According to DFT (LDA), a dilute O solute in Zr26N27 (Fm-3m) has a ΔH_sol(O on N site) of -2.71 eV, a ΔH_sol(O on N site) at saturation of 1.16 eV and a misfit volume of substitutional oxygen on the nitrogen sublattice of -0.4 Å3.
According to DFT-r2SCAN, an isolated O impurity in Sc₆Hf₂N₇ (Fm-3m, No. 225) has a ΔH_sol(O on N site) of -6.30 eV, a ΔH_sol(O on N site) at saturation of 0.71 eV and a misfit volume of substitutional oxygen on the nitrogen sublattice of -1.1 Å3.
At the DFT-r2SCAN level, an isolated O impurity in Tb₄Zr₂N₅ (P3m1, No. 156) shows a ΔH_sol(O on N site) of -6.21 eV, a ΔH_sol(O on N site) at saturation of 0.71 eV and a misfit volume of substitutional oxygen on the nitrogen sublattice of -2.5 Å3.
At the DFT-r2SCAN level, an isolated O impurity in Sc₂HfN₃ (P-3m1, No. 164) shows a ΔH_sol(O on N site) of -7.08 eV, a ΔH_sol(O on N site) at saturation of -1.00 eV and a misfit volume of substitutional oxygen on the nitrogen sublattice of -1.2 Å3.
According to DFT-r2SCAN, an isolated O impurity in LaCeN₂ (R-3m, No. 166) has a ΔH_sol(O on N site) of -6.32 eV, a ΔH_sol(O on N site) at saturation of 0.18 eV and a misfit volume of substitutional oxygen on the nitrogen sublattice of -0.5 Å3.
According to DFT-r2SCAN, an isolated O impurity in CeGdN₂ (R-3m, No. 166) has a ΔH_sol(O on N site) of -6.54 eV, a ΔH_sol(O on N site) at saturation of 0.01 eV and a misfit volume of substitutional oxygen on the nitrogen sublattice of -0.1 Å3.
At the DFT-r2SCAN level, a dilute O solute in Sc5Hf4N6 (R-3m) shows a ΔH_sol(O on N site) of -7.52 eV, a ΔH_sol(O on N site) at saturation of -0.64 eV and a misfit volume of substitutional oxygen on the nitrogen sublattice of -1.9 Å3.
According to DFT-r2SCAN, a dilute O solute in ScHf2N (R-3m) has a ΔH_sol(O on N site) of -7.58 eV, a ΔH_sol(O on N site) at saturation of -0.57 eV and a misfit volume of substitutional oxygen on the nitrogen sublattice of -2.3 Å3.
At the DFT-r2SCAN level, an isolated O impurity in Hf₂TaN₂ (P4/nmm, No. 129) shows a ΔH_sol(O on N site) of -4.49 eV, a ΔH_sol(O on N site) at saturation of 1.02 eV and a misfit volume of substitutional oxygen on the nitrogen sublattice of 0.8 Å3.
At the DFT-r2SCAN level, an isolated O impurity in Hf₅TiN₆ (C2/m, No. 12) shows a ΔH_sol(O on N site) of -4.07 eV, a ΔH_sol(O on N site) at saturation of 1.18 eV and a misfit volume of substitutional oxygen on the nitrogen sublattice of 1.0 Å3.
At the DFT-r2SCAN level, an isolated O impurity in Y₄HfN₅ (I4, No. 79) shows a ΔH_sol(O on N site) of -6.24 eV, a ΔH_sol(O on N site) at saturation of 0.35 eV and a misfit volume of substitutional oxygen on the nitrogen sublattice of -1.3 Å3.
According to DFT-r2SCAN, an isolated O impurity in Sc₅Ti₄N₇ (R-3m, No. 166) has a ΔH_sol(O on N site) of -7.07 eV, a ΔH_sol(O on N site) at saturation of -0.06 eV and a misfit volume of substitutional oxygen on the nitrogen sublattice of -1.3 Å3.